Simulation summary

Compound & System & Method & Remark & Infrared intensity per cell for polarization perpendicular to the surface [km/mol] \\
\hline
low-cristobalite SiO2(101) (single-silanol coverage: 4.9 nm⁻²) & band of the Hf-Cl stretch of Cl bonded to Hf (mixed with the skeletal bend at Ge bonded to four O; the lower in wavenumber of 2 such; one mode per cell) at the reacting site after the step Ge-O-H* + HfCl4 → Ge-O-HfCl3* + HCl (earlier: GeCl4 binds at O-H and loses Cl as HCl, then H2O replaces the grafted group's Cl with OH, releasing HCl (three times)), cell area 1.6 nm² & r2SCAN+rVV10 & not checked against measurements; the product may have lower forms; less sure, as it couples to atoms that were held & 13 \\
Si(110) surface with all other sites capped by H & band of the Si-H stretch of SiH bonded to three Si (3 modes per cell) at the reacting site after the step BH3(g) → BH2* + H* (at two bonded surface atoms (bare Si and bare Si)), cell area 1.3 nm² & r2SCAN+rVV10 & not checked against measurements; the product may have lower forms & 19 \\